1. bare (001) surface of the monoclinic polymorph of HfO2, ordered monolayer of the phosphonic acid C11H25O3P (R-PO(OH)2 → RPO3H* + H*, R = undecyl, H* on a surface anion), 2.53 molecules per nm², 2 per cell: rev-vdW-DF2 (remark: not checked against measurements; protons moved, so the layer isn't quite the equation's product; includes a rearrangement of the surface) grafting energy per molecule from the vapour onto the ungrafted surface (favourable when negative) -4.53 eV, ΔE_rxn per unit area (vs uncoated surface + gas, negative if exothermic) -11.5 eV/nm²
2. bare Au(111), ordered monolayer of the phosphonic acid C8H19O3P (R-PO(OH)2 → RPO3* + H2, R = octyl), 4.58 molecules per nm², 1 per cell: optB88-vdW on rev-vdW-DF2 geometries (remark: not checked against measurements; without the herringbone reconstruction) grafting energy per molecule from the vapour onto the ungrafted surface (favourable when negative) 0.32 eV
3. bare anatase TiO2(101), ordered monolayer of the phosphonic acid C10H6F17O3P (R-PO(OH)2 → RPO3H* + H*, R = 1H,1H,2H,2H-perfluorodecyl, H* on a surface anion), 2.58 molecules per nm², 1 per cell: optB88-vdW on rev-vdW-DF2 geometries (remark: not checked against measurements) grafting energy per molecule from the vapour onto the ungrafted surface (favourable when negative) -3.42 eV
4. bare monoclinic WO3(001), ordered monolayer of the carboxylic acid C3H6O2 (R-COOH → RCOO* + H*, R = ethyl, H* on a surface anion), 3.69 molecules per nm², 2 per cell: optB88-vdW on rev-vdW-DF2 geometries (remark: not checked against measurements; protons moved, so the layer isn't quite the equation's product) grafting energy per molecule from the vapour onto the ungrafted surface (favourable when negative) -1.57 eV
5. W(110) (clean surface), ordered monolayer of the carboxylic acid C19H38O2 (R-COOH → RCOO* + ½ H2, R = octadecyl), 4.04 molecules per nm², 2 per cell: BEEF-vdW on rev-vdW-DF2 geometries (remark: not checked against measurements) grafting energy per molecule from the vapour onto the ungrafted surface (favourable when negative) -2.80 eV, φ (uncoated substrate) 5.05 eV
6. (101)-oriented α-cristobalite SiO2 with 4.9 × 10¹⁴ single ≡Si-OH groups per cm², ordered monolayer of the aminosilane C14H16F17NSi (O-H* + R-SiMe2(NMe2) → O-SiMe2R* + HNMe2, R = 1H,1H,2H,2H-perfluorodecyl), 2.45 molecules per nm², 2 per cell: optB88-vdW on rev-vdW-DF2 geometries (remark: not checked against measurements) grafting energy per molecule from the vapour onto the ungrafted surface (favourable when negative) -1.95 eV
7. bare Ru(0001), ordered monolayer of the amine C12H27N (R-NH2 → RNH2*, R = dodecyl), 4.54 molecules per nm², 2 per cell: BEEF-vdW on rev-vdW-DF2 geometries (remark: not checked against measurements) grafting energy per molecule from the vapour onto the ungrafted surface (favourable when negative) -1.32 eV, φ (uncoated substrate) 5.23 eV
8. bare rutile SnO2(110), ordered monolayer of the thiol C8H18S (R-SH → RS* + H*, R = octyl, H* on a surface anion), 3.11 molecules per nm², 2 per cell: rev-vdW-DF2 (remark: not checked against measurements; sensitive to the slab's thickness) grafting energy per molecule from the vapour onto the ungrafted surface (favourable when negative) -2.40 eV, ΔE_rxn per unit area (vs uncoated surface + gas, negative if exothermic) -7.5 eV/nm²
9. bare monoclinic ZrO2(-111), ordered monolayer of the carboxylic acid C7H6O2 (R-COOH → RCOO* + H*, R = phenyl, H* on a surface anion), 2.25 molecules per nm², 1 per cell: optB88-vdW on rev-vdW-DF2 geometries (remark: not checked against measurements) grafting energy per molecule from the vapour onto the ungrafted surface (favourable when negative) -2.85 eV
10. bare α-Al2O3(0001), ordered monolayer of the thiol C6H6S (R-SH → RS* + H*, R = phenyl, H* on a surface anion), 3.41 molecules per nm², 2 per cell: rev-vdW-DF2 (remark: not checked against measurements) grafting energy per molecule from the vapour onto the ungrafted surface (favourable when negative) -1.92 eV, ΔE_rxn per unit area (vs uncoated surface + gas, negative if exothermic) -6.6 eV/nm²
11. Co(0001) (clean surface), ordered monolayer of the thiol C11H24OS (R-SH → RS* + ½ H2, R = 11-hydroxyundecyl), 3.81 molecules per nm², 1 per cell: rev-vdW-DF2 (remark: not checked against measurements) grafting energy per molecule from the vapour onto the ungrafted surface (favourable when negative) -2.61 eV, ΔE_rxn per unit area (vs uncoated surface + gas, negative if exothermic) -9.9 eV/nm², φ (uncoated substrate) 5.22 eV
12. Mo(110) (clean surface), ordered monolayer of the thiol C12H23F3S (R-SH → RS* + ½ H2, R = 12,12,12-trifluorododecyl), 4.77 molecules per nm², 1 per cell: rev-vdW-DF2 (remark: not checked against measurements) grafting energy per molecule from the vapour onto the ungrafted surface (favourable when negative) -3.38 eV, ΔE_rxn per unit area (vs uncoated surface + gas, negative if exothermic) -16.1 eV/nm², φ (uncoated substrate) 4.83 eV
13. bare TiN(100), ordered monolayer of the thiol C12H10S (R-SH → RS* + ½ H2, R = biphenyl-4-yl), 4.48 molecules per nm², 2 per cell: optB88-vdW on rev-vdW-DF2 geometries (remark: not checked against measurements) grafting energy per molecule from the vapour onto the ungrafted surface (favourable when negative) -2.04 eV
14. hydrogen-terminated silicon (111) surface with a single hydrogen atom on every outermost silicon atom, ordered monolayer of the alkene C10H20 (Si-H* + R-CH=CH2 → Si-CH2CH2R*, R = octyl), 3.91 molecules per nm², 2 per cell: BEEF-vdW on rev-vdW-DF2 geometries (remark: not checked against measurements) grafting energy per molecule from the vapour onto the ungrafted surface (favourable when negative) -1.69 eV
15. Cu(111) (clean surface), ordered monolayer of the alkyne C14H26 (R-C≡CH → RCC* + ½ H2, R = dodecyl), 3.64 molecules per nm², 1 per cell: BEEF-vdW on rev-vdW-DF2 geometries (remark: not checked against measurements) grafting energy per molecule from the vapour onto the ungrafted surface (favourable when negative) -0.98 eV, φ (uncoated substrate) 4.99 eV
16. β-Si3N4(0001) with 6.0 OH and 6.0 NH per nm², ordered monolayer of the aminosilane C15H35NSi (O-H* + R-SiMe2(NMe2) → O-SiMe2R* + HNMe2, R = undecyl), 2 molecules per nm², 1 per cell: optB88-vdW on rev-vdW-DF2 geometries (remark: not checked against measurements) grafting energy per molecule from the vapour onto the ungrafted surface (favourable when negative) -2.01 eV